We ran PBE on Ga_Cd (site 1 of 3) in ZnCdO2 in P3m1, no. 156 (1 out of 9) and found that its lattice constant a is 3.440 Å, its lattice constant c is 16.82 Å, its mean distance from the doped site to its 4 nearest neighbours is 1.892 Å and its change in volume per atom is -1.855 %.